Computed values

Task: estimate the r²SCAN with semicore states result for an O atom (bonded to 1 In and 2 Ga at 1.81 to 2.13 Å) in amorphous InGaZnO4 (cooled at 270 K/ps) (defect-free, quenched sample 4) (remark: such values missed their lab check; a learned potential made the glass).
Answer: C_Q(¹⁷O) 4.38 MHz